Calculated properties

| Formula | Space group | System | experiment | Theory | Remark | Result |
|---|---|---|---|---|---|---|
| Mg2SCl2 | P-3m1 | - | - | CAM-B3LYP | - | computed min. direct gap 8.389 eV |
| Mg3YAu4 | P4/mmm | on the lattice of Mg3YPd4 | - | r2SCAN | - | average nearest-neighbor distance ⟨d$_{NN}$⟩ 2.793 angstrom; ⟨d$_{NN}$⟩ (Au site, 14-fold coordination) 3.011 angstrom |
| GeN$_{2}$Zn | I-42d, tetragonal | -1% biaxial strain parallel to (001) | unstrained GeN2Zn (Pna21): band gap = 3.2 eV | PBE0 | - | computed E$_{gap}$ 3.8 eV |
| TiNiIrSn intermetallic | I-4m2, tetragonal | lattice parameters set to TiIrRhSn values | - | HSE06 | doubtful: differences from other cells or methods may come from unequal k-meshes, smearings or other settings; without LO-TO splitting | highest-frequency Γ mode without LO–TO splitting 261 1/cm |